DFT results

* cyclo[C(CH$_2$CH$_3$)(O)CHCHCHCH]_ad + O_ad → cyclo[C(CH$_2$CH$_3$)(O)CHCCHCH]_ad + OH_ad on the (211) surface of Rh: rev-vdW-DF2 (remark: not checked against measurements) ΔE$_r$ (each adsorbed species calculated separately) 0.09 eV
* Mo native oxide, modeled as a-MoO$_3$ with 4.1 OH/nm², reaction MoOCl4 → MoOCl3* + Cl*, 1.46 nm² surface unit cell: r2SCAN+rVV10 (remark: not checked against measurements; one patch of a glass that a learned potential made) reaction energy before product desorption, relative to the separated reactants -1.01 eV